First-principles data

Task: estimate the DFT-PBEsol result for an I-for-Se substitution (ISe) in tetragonal yttrium monoselenide (I4/mmm, No. 139) (-2.4% (001) epitaxial strain, dopant fraction 1/16).
Answer: substitutional energy 2.67 eV

Task: estimate the SCAN result for Cl substituting for S in sulvanite-type Cu3TaS4 (P-43m) (1 in 16).
Answer: total magnetization of the cell 1 μB and largest local magnetic moment (spin contribution) 0.445 μB

Task: estimate the DFT-PBEsol result for a neutral H interstitial in Si3CO8 (C2) (24-atom cell, from the pure elements).
Answer: formation energy 1.50 eV

Task: estimate the DFT-PBEsol result for a neutral Si vacancy in α-cristobalite SiO2 (P41212) (24-atom cell).
Answer: average displacement of first-nearest-neighbor atoms away from the defect site -0.235 angstrom and largest host-atom relaxation distance 0.569 angstrom